| crystal | system | functional | remark | result |
|---|---|---|---|---|
| an isolated pair of neutral C and Tl atoms | lowest electronic state found, relative to the separate atoms | scalar-relativistic MP2 | not checked against measurements | interaction potential at an internuclear distance of 0.6 Å 446.9 eV; interaction potential at an internuclear distance of 0.7 Å 258.0 eV |
| Mo + Pb system (two neutral atoms in free space) | lowest state found, referenced to the free atoms | scalar-relativistic PBE0 | not checked against measurements; lacks spin-orbit coupling, which matters here | interaction potential at an internuclear distance of 1.8 Å 10.46 eV; interaction potential at an internuclear distance of 2 Å 3.462 eV; interaction potential at an internuclear distance of 2.2 Å 0.508 eV; interaction potential at an internuclear distance of 2.4 Å -0.608 eV; interaction potential at an internuclear distance of 2.6 Å -1.197 eV |
| system of two uncharged Ar atoms in free space | lowest state found, referenced to the free atoms | scalar-relativistic LDA | the same calculation in r2SCAN missed its lab check on noble gases' repulsion below 80 eV | interaction potential at an internuclear distance of 2.8 Å 0.104 eV; interaction potential at an internuclear distance of 3 Å 0.010 eV; interaction potential at an internuclear distance of 3.25 Å -0.027 eV |
| Ti + Sr system (two neutral atoms in free space) | lowest state found, referenced to the free atoms | scalar-relativistic ωB97M-V | not checked against measurements | interaction potential at an internuclear distance of 0.6 Å 838.1 eV; interaction potential at an internuclear distance of 0.7 Å 513.3 eV; interaction potential at an internuclear distance of 0.8 Å 320.3 eV; interaction potential at an internuclear distance of 0.9 Å 201.7 eV; interaction potential at an internuclear distance of 1 Å 131.0 eV; interaction potential at an internuclear distance of 1.1 Å 86.18 eV |
| O + I system (two neutral atoms in free space) | lowest state found, referenced to the free atoms | scalar-relativistic PBE0 | not checked against measurements | interaction potential at an internuclear distance of 1.1 Å 40.93 eV; interaction potential at an internuclear distance of 1.2 Å 22.61 eV; interaction potential at an internuclear distance of 1.3 Å 11.48 eV; interaction potential at an internuclear distance of 1.4 Å 4.861 eV; interaction potential at an internuclear distance of 1.5 Å 1.051 eV; interaction potential at an internuclear distance of 1.6 Å -1.037 eV |
| an isolated pair of neutral Li and Cu atoms | lowest electronic state found, relative to the separate atoms | scalar-relativistic r2SCAN | not checked against measurements | interaction potential at an internuclear distance of 0.3 Å 728.6 eV; interaction potential at an internuclear distance of 0.35 Å 493.4 eV; interaction potential at an internuclear distance of 0.4 Å 348.4 eV; interaction potential at an internuclear distance of 0.45 Å 254.5 eV; interaction potential at an internuclear distance of 0.5 Å 190.2 eV; interaction potential at an internuclear distance of 0.6 Å 109.7 eV |
| Si + Pt system (two neutral atoms in free space) | lowest state found, referenced to the free atoms | scalar-relativistic r2SCAN | not checked against measurements; lacks spin-orbit coupling, which matters here | interaction potential at an internuclear distance of 0.9 Å 194.1 eV; interaction potential at an internuclear distance of 1 Å 119.7 eV; interaction potential at an internuclear distance of 1.1 Å 73.09 eV; interaction potential at an internuclear distance of 1.2 Å 43.95 eV; interaction potential at an internuclear distance of 1.3 Å 25.14 eV; interaction potential at an internuclear distance of 1.4 Å 13.17 eV |
| Rh + Pt system (two neutral atoms in free space) | lowest state found, referenced to the free atoms | scalar-relativistic Hartree-Fock | not checked against measurements; lacks spin-orbit coupling, which matters here | interaction potential at an internuclear distance of 1.8 Å 6.864 eV; interaction potential at an internuclear distance of 2 Å 2.794 eV; interaction potential at an internuclear distance of 2.2 Å 0.797 eV |
| N + Mg system (two neutral atoms in free space) | lowest state found, referenced to the free atoms | scalar-relativistic r2SCAN | not checked against measurements | interaction potential at an internuclear distance of 0.07 Å 10905.7 eV; interaction potential at an internuclear distance of 0.1 Å 6478.7 eV; interaction potential at an internuclear distance of 0.125 Å 4547.4 eV; interaction potential at an internuclear distance of 0.15 Å 3353.8 eV; interaction potential at an internuclear distance of 0.2 Å 2033.4 eV; interaction potential at an internuclear distance of 0.25 Å 1340.2 eV |
| Be + Bi system (two neutral atoms in free space) | lowest state found, referenced to the free atoms | scalar-relativistic Hartree-Fock | not checked against measurements; lacks spin-orbit coupling, which matters here | interaction potential at an internuclear distance of 1.4 Å 13.47 eV; interaction potential at an internuclear distance of 1.5 Å 9.426 eV; interaction potential at an internuclear distance of 1.6 Å 6.487 eV; interaction potential at an internuclear distance of 1.8 Å 2.974 eV; interaction potential at an internuclear distance of 2 Å 0.876 eV; interaction potential at an internuclear distance of 2.2 Å -0.057 eV |
| Ba + La system (two neutral atoms in free space) | lowest state found, referenced to the free atoms | scalar-relativistic CCSD(T) | not checked against measurements; less sure, as one determinant describes the pair poorly | interaction potential at an internuclear distance of 0.8 Å 811.2 eV |
| Mg + Bi system (two neutral atoms in free space) | lowest state found, referenced to the free atoms | scalar-relativistic MP2 | not checked against measurements; lacks spin-orbit coupling, which matters here | interaction potential at an internuclear distance of 1.6 Å 13.42 eV; interaction potential at an internuclear distance of 1.8 Å 6.549 eV; interaction potential at an internuclear distance of 2 Å 3.006 eV; interaction potential at an internuclear distance of 2.2 Å 1.264 eV; interaction potential at an internuclear distance of 2.4 Å 0.443 eV; interaction potential at an internuclear distance of 2.6 Å -0.087 eV |
| Mo + Pt system (two neutral atoms in free space) | lowest state found, referenced to the free atoms | scalar-relativistic Hartree-Fock | not checked against measurements; lacks spin-orbit coupling, which matters here | interaction potential at an internuclear distance of 1.8 Å 6.810 eV; interaction potential at an internuclear distance of 2 Å 2.956 eV; interaction potential at an internuclear distance of 2.2 Å 1.073 eV |
| Co + Nb system (two neutral atoms in free space) | lowest state found, referenced to the free atoms | scalar-relativistic PBE0 | not checked against measurements | interaction potential at an internuclear distance of 0.6 Å 983.7 eV; interaction potential at an internuclear distance of 0.7 Å 530.0 eV; interaction potential at an internuclear distance of 0.8 Å 292.4 eV; interaction potential at an internuclear distance of 0.9 Å 167.3 eV; interaction potential at an internuclear distance of 1 Å 98.09 eV; interaction potential at an internuclear distance of 1.1 Å 57.44 eV |
| Fe + Y system (two neutral atoms in free space) | lowest state found, referenced to the free atoms | scalar-relativistic ωB97M-V | not checked against measurements | interaction potential at an internuclear distance of 0.25 Å 10357.7 eV; interaction potential at an internuclear distance of 0.3 Å 6841.8 eV; interaction potential at an internuclear distance of 0.35 Å 4537.6 eV; interaction potential at an internuclear distance of 0.4 Å 3142.4 eV; interaction potential at an internuclear distance of 0.45 Å 2257.4 eV; interaction potential at an internuclear distance of 0.5 Å 1650.5 eV |
| an isolated pair of neutral He and I atoms | lowest electronic state found, relative to the separate atoms | scalar-relativistic ωB97M-V | not checked against measurements | interaction potential at an internuclear distance of 0.35 Å 641.9 eV; interaction potential at an internuclear distance of 0.4 Å 462.0 eV; interaction potential at an internuclear distance of 0.45 Å 344.1 eV; interaction potential at an internuclear distance of 0.5 Å 262.9 eV; interaction potential at an internuclear distance of 0.6 Å 160.3 eV; interaction potential at an internuclear distance of 0.7 Å 99.82 eV |
| an isolated pair of neutral B and Cr atoms | lowest electronic state found, relative to the separate atoms | scalar-relativistic MP2 | not checked against measurements | interaction potential at an internuclear distance of 0.1 Å 8765.3 eV; interaction potential at an internuclear distance of 0.125 Å 6148.0 eV; interaction potential at an internuclear distance of 0.15 Å 4525.0 eV; interaction potential at an internuclear distance of 0.2 Å 2649.7 eV; interaction potential at an internuclear distance of 0.25 Å 1650.3 eV; interaction potential at an internuclear distance of 0.3 Å 1081.0 eV |
| an isolated pair of neutral In and Pb atoms | lowest electronic state found, relative to the separate atoms | scalar-relativistic PBE0 | not checked against measurements; lacks spin-orbit coupling, which matters here | interaction potential at an internuclear distance of 1.2 Å 145.5 eV; interaction potential at an internuclear distance of 1.3 Å 94.21 eV; interaction potential at an internuclear distance of 1.4 Å 61.16 eV; interaction potential at an internuclear distance of 1.5 Å 39.83 eV; interaction potential at an internuclear distance of 1.6 Å 25.92 eV; interaction potential at an internuclear distance of 1.8 Å 10.67 eV |
| Mo + Ir system (two neutral atoms in free space) | lowest state found, referenced to the free atoms | scalar-relativistic r2SCAN | not checked against measurements; lacks spin-orbit coupling, which matters here | interaction potential at an internuclear distance of 1.8 Å -1.305 eV; interaction potential at an internuclear distance of 2 Å -3.312 eV |
| Na + Ge system (two neutral atoms in free space) | lowest state found, referenced to the free atoms | scalar-relativistic r2SCAN | not checked against measurements | interaction potential at an internuclear distance of 0.45 Å 958.8 eV; interaction potential at an internuclear distance of 0.5 Å 706.9 eV; interaction potential at an internuclear distance of 0.6 Å 413.9 eV; interaction potential at an internuclear distance of 0.7 Å 251.8 eV; interaction potential at an internuclear distance of 0.8 Å 150.4 eV; interaction potential at an internuclear distance of 0.9 Å 90.72 eV |
| Zr + In system (two neutral atoms in free space) | lowest state found, referenced to the free atoms | scalar-relativistic MP2 | not checked against measurements; less sure, as one determinant describes the pair poorly | interaction potential at an internuclear distance of 1.8 Å 9.404 eV; interaction potential at an internuclear distance of 2.6 Å -1.098 eV |
| Cu + Nb system (two neutral atoms in free space) | lowest state found, referenced to the free atoms | scalar-relativistic ωB97M-V | not checked against measurements | interaction potential at an internuclear distance of 0.7 Å 554.4 eV; interaction potential at an internuclear distance of 0.8 Å 315.4 eV; interaction potential at an internuclear distance of 0.9 Å 188.1 eV; interaction potential at an internuclear distance of 1 Å 115.6 eV; interaction potential at an internuclear distance of 1.1 Å 71.92 eV; interaction potential at an internuclear distance of 1.2 Å 44.79 eV |
| Ti + I system (two neutral atoms in free space) | lowest state found, referenced to the free atoms | scalar-relativistic PBE0 | not checked against measurements | interaction potential at an internuclear distance of 2 Å 0.281 eV; interaction potential at an internuclear distance of 2.2 Å -2.195 eV; interaction potential at an internuclear distance of 2.4 Å -3.225 eV |
| Be + Sc system (two neutral atoms in free space) | lowest state found, referenced to the free atoms | scalar-relativistic Hartree-Fock | not checked against measurements | interaction potential at an internuclear distance of 0.07 Å 10730.2 eV; interaction potential at an internuclear distance of 0.1 Å 6357.4 eV; interaction potential at an internuclear distance of 0.125 Å 4486.4 eV; interaction potential at an internuclear distance of 0.15 Å 3333.6 eV; interaction potential at an internuclear distance of 0.2 Å 2018.7 eV; interaction potential at an internuclear distance of 0.25 Å 1300.7 eV |
| Ge + In system (two neutral atoms in free space) | lowest state found, referenced to the free atoms | scalar-relativistic Hartree-Fock | not checked against measurements | interaction potential at an internuclear distance of 1.4 Å 30.72 eV; interaction potential at an internuclear distance of 1.5 Å 20.56 eV; interaction potential at an internuclear distance of 1.6 Å 13.82 eV; interaction potential at an internuclear distance of 1.8 Å 6.141 eV; interaction potential at an internuclear distance of 2 Å 1.976 eV; interaction potential at an internuclear distance of 2.2 Å -0.064 eV |
| Br + I system (two neutral atoms in free space) | lowest state found, referenced to the free atoms | scalar-relativistic LDA | not checked against measurements | interaction potential at an internuclear distance of 1.3 Å 67.44 eV; interaction potential at an internuclear distance of 1.4 Å 44.64 eV; interaction potential at an internuclear distance of 1.5 Å 28.82 eV; interaction potential at an internuclear distance of 1.6 Å 17.92 eV; interaction potential at an internuclear distance of 1.8 Å 5.414 eV; interaction potential at an internuclear distance of 2 Å -0.152 eV |
| Li + I system (two neutral atoms in free space) | lowest state found, referenced to the free atoms | scalar-relativistic MP2 | not checked against measurements | interaction potential at an internuclear distance of 0.1 Å 10567.8 eV; interaction potential at an internuclear distance of 0.15 Å 5347.5 eV; interaction potential at an internuclear distance of 0.2 Å 3179.4 eV; interaction potential at an internuclear distance of 0.25 Å 2022.3 eV; interaction potential at an internuclear distance of 0.3 Å 1341.9 eV; interaction potential at an internuclear distance of 0.35 Å 929.6 eV |
| Ca + Re system (two neutral atoms in free space) | lowest state found, referenced to the free atoms | scalar-relativistic MP2 | not checked against measurements; lacks spin-orbit coupling, which matters here | interaction potential at an internuclear distance of 1 Å 140.8 eV; interaction potential at an internuclear distance of 1.1 Å 89.01 eV; interaction potential at an internuclear distance of 1.2 Å 57.00 eV; interaction potential at an internuclear distance of 1.3 Å 36.30 eV; interaction potential at an internuclear distance of 1.4 Å 22.73 eV; interaction potential at an internuclear distance of 1.5 Å 14.14 eV |
| C + Ni system (two neutral atoms in free space) | lowest state found, referenced to the free atoms | scalar-relativistic CCSD(T) | not checked against measurements | interaction potential at an internuclear distance of 0.8 Å 50.85 eV; interaction potential at an internuclear distance of 0.9 Å 27.83 eV; interaction potential at an internuclear distance of 1 Å 14.51 eV; interaction potential at an internuclear distance of 1.1 Å 6.571 eV; interaction potential at an internuclear distance of 1.2 Å 1.656 eV; interaction potential at an internuclear distance of 1.3 Å -1.322 eV |
| Cl + Fe system (two neutral atoms in free space) | lowest state found, referenced to the free atoms | scalar-relativistic r2SCAN | not checked against measurements | interaction potential at an internuclear distance of 0.5 Å 861.9 eV; interaction potential at an internuclear distance of 0.6 Å 499.2 eV; interaction potential at an internuclear distance of 0.7 Å 283.2 eV; interaction potential at an internuclear distance of 0.8 Å 160.1 eV; interaction potential at an internuclear distance of 0.9 Å 95.31 eV; interaction potential at an internuclear distance of 1 Å 59.79 eV |
| S + Br system (two neutral atoms in free space) | lowest state found, referenced to the free atoms | scalar-relativistic ωB97M-V | not checked against measurements | interaction potential at an internuclear distance of 1.1 Å 69.25 eV; interaction potential at an internuclear distance of 1.2 Å 43.96 eV; interaction potential at an internuclear distance of 1.3 Å 26.93 eV; interaction potential at an internuclear distance of 1.4 Å 15.69 eV; interaction potential at an internuclear distance of 1.5 Å 8.383 eV; interaction potential at an internuclear distance of 1.6 Å 3.714 eV |
| V + Au system (two neutral atoms in free space) | lowest state found, referenced to the free atoms | scalar-relativistic LDA | not checked against measurements | interaction potential at an internuclear distance of 0.3 Å 10086.5 eV; interaction potential at an internuclear distance of 0.35 Å 6728.5 eV; interaction potential at an internuclear distance of 0.4 Å 4590.5 eV; interaction potential at an internuclear distance of 0.45 Å 3223.1 eV; interaction potential at an internuclear distance of 0.5 Å 2329.2 eV; interaction potential at an internuclear distance of 0.6 Å 1285.0 eV |